Computed values

Q: What does LAK on r²SCAN geometries give for an O atom (bonded to 3 In and 1 Ga at 1.81 to 2.49 Å) in non-crystalline InGaZnO4 formed by cooling at 3 kelvin per picosecond (pristine, quenched model 1) (remark: such values missed their lab check; a learned potential made the glass; the sign means little, as η is near 1)?
A: The quadrupole coupling C_Q of ¹⁷O is 2.88 MHz.